flake-C13 adsorbed on Mo(110), flake-C13: three fused rings of six bare carbon atoms, around one that they share by RPBE//rev-vdW-DF2 (remark: the same calculation in rev-vdW-DF2 missed its lab check) → E_f (vs. CH4(g), H2(g)) 21.14 eV